Computed values

1. hydroxylated monoclinic HfO2(-111) surface (2.3 terminal OH/nm², 2.3 bridging OH/nm²), Hf atom (bonded to 3 N and 5 C) of intact adsorbed HfCp(NMe2)3, surface coverage 0.76 nm⁻²: HSE06 ΔSCF on r2SCAN+rVV10 geometries (remark: its lab check passed, but had no case like this; its calibration, in a metal, may not carry over; less sure for a transition metal in a compound) hafnium 4f7/2 ionisation energy referred to the adsorbate-free surface's vacuum level after calibration against a single measured line 21.19 eV